Computed values

compound & theory & remark & result \\
\hline
Cr/Au(111) (single adatom, B step, triangular microfacet) & transition-state theory on RPBE with r2SCAN+rVV10's prefactor & the same calculation in r2SCAN+rVV10 missed its lab check on barriers; only a scale, as the barrier is under 3 kT & terrace site-to-site jump frequency per path at 100 °C 1.4e+11 s⁻¹; terrace site-to-site jump frequency per path at 250 °C 3e+11 s⁻¹; terrace site-to-site jump frequency per path at 400 °C 4.7e+11 s⁻¹ \\
Ag/Al(111) (single adatom, B step, triangular microfacet) & transition-state theory on r2SCAN+rVV10 & this method missed its lab check on barriers; only a scale, as the barrier is under 3 kT & terrace site-to-site jump frequency per path at 25 °C 1.1e+11 s⁻¹; terrace site-to-site jump frequency per path at 100 °C 1.8e+11 s⁻¹; terrace site-to-site jump frequency per path at 250 °C 3.3e+11 s⁻¹; terrace site-to-site jump frequency per path at 400 °C 4.5e+11 s⁻¹ \\
a single Mn adatom at a close-packed step of V(110) & transition-state theory on r2SCAN+rVV10 with PBEsol's prefactor & this method missed its lab check on barriers; the program warned about an electronic state; functionals disagree on its spin & terrace site-to-site jump frequency per path at 25 °C 1.2e+10 s⁻¹; terrace site-to-site jump frequency per path at 100 °C 3.4e+10 s⁻¹ \\
Zn monomer at a close-packed step on Ir(100) & transition-state theory on RPBE with r2SCAN+rVV10's prefactor & the same calculation in r2SCAN+rVV10 missed its lab check on barriers & terrace site-to-site jump frequency per path at 25 °C 650 s⁻¹; terrace site-to-site jump frequency per path at 100 °C 61000 s⁻¹; terrace site-to-site jump frequency per path at 250 °C 1.1e+07 s⁻¹; terrace site-to-site jump frequency per path at 400 °C 1.9e+08 s⁻¹ \\
Ti monomer at a close-packed step on Rh(100) & transition-state theory on RPBE with PBEsol's prefactor & the same calculation in r2SCAN+rVV10 missed its lab check on barriers & terrace site-to-site jump frequency per path at 25 °C 4.3 s⁻¹; terrace site-to-site jump frequency per path at 100 °C 1000 s⁻¹; terrace site-to-site jump frequency per path at 250 °C 500000 s⁻¹; terrace site-to-site jump frequency per path at 400 °C 1.6e+07 s⁻¹ \\
Rh monomer at an A step (square microfacet) on Pd(111) & transition-state theory on PBEsol & the same calculation in r2SCAN+rVV10 missed its lab check on barriers; the adatom is metastable, as it's lower once it enters or rearranges the surface & terrace site-to-site jump frequency per path at 25 °C 9.4e+10 s⁻¹ \\
Co monomer at an A step (square microfacet) on Mg(0001) & transition-state theory on r2SCAN+rVV10 & this method missed its lab check on barriers; the adatom is metastable, as it's lower once it enters or rearranges the surface & terrace site-to-site jump frequency per path at 25 °C 6.3e+10 s⁻¹ \\
a single Al adatom at an A step (with a square microfacet) of Ni(111) & transition-state theory on r2SCAN+rVV10 with RPBE's prefactor & this method missed its lab check on barriers; only a scale, as the barrier is under 3 kT & terrace site-to-site jump frequency per path at 25 °C 2.2e+11 s⁻¹; terrace site-to-site jump frequency per path at 100 °C 3.7e+11 s⁻¹; terrace site-to-site jump frequency per path at 250 °C 6.7e+11 s⁻¹; terrace site-to-site jump frequency per path at 400 °C 9.2e+11 s⁻¹ \\
a single Pt adatom at an A step (with a square microfacet) of Ag(111) & transition-state theory on PBEsol with r2SCAN+rVV10's prefactor & the same calculation in r2SCAN+rVV10 missed its lab check on barriers; the adatom is metastable, as it's lower once it enters or rearranges the surface & terrace site-to-site jump frequency per path at 25 °C 4.9e+10 s⁻¹ \\
Sn/Ti(0001) (single adatom, B step, triangular microfacet) & transition-state theory on PBEsol & the same calculation in r2SCAN+rVV10 missed its lab check on barriers; the adatom is metastable, as it's lower once it enters or rearranges the surface; the program warned about an electronic state & terrace site-to-site jump frequency per path at 25 °C 1.2e+10 s⁻¹; terrace site-to-site jump frequency per path at 100 °C 3.2e+10 s⁻¹ \\
Sn monomer at a close-packed step on Pt(100) & transition-state theory on PBEsol with r2SCAN+rVV10's prefactor & the same calculation in r2SCAN+rVV10 missed its lab check on barriers & terrace site-to-site jump frequency per path at 25 °C 0.018 s⁻¹; terrace site-to-site jump frequency per path at 100 °C 13 s⁻¹; terrace site-to-site jump frequency per path at 250 °C 22000 s⁻¹; terrace site-to-site jump frequency per path at 400 °C 1.4e+06 s⁻¹ \\